Computed values

With r²SCAN+rVV10, we obtain for Pb$_2$ZrTiO$_6$ (lead zirconate titanate 50/50) [Pmm2] (relaxed from a Pmm2 structure) (remark: doubtful) a hole mass (harmonic mean over directions) of 0.534 m_e.

With PBEsol+D3, we obtain for wurtzite MgO [P63mc] (at 4.5 GPa) a hole mass (harmonic mean over directions) of 0.848 m_e.

With r2SCAN, we obtain for PbRb$_2$O$_3$ [Cmcm] (remark: doubtful) a hole mass (harmonic mean over directions) of 2.633 m_e.

Calculations on Zn$_4$HgS$_5$ [R3m] with PBE yield a hole mass (harmonic mean over directions) of 0.457 m_e.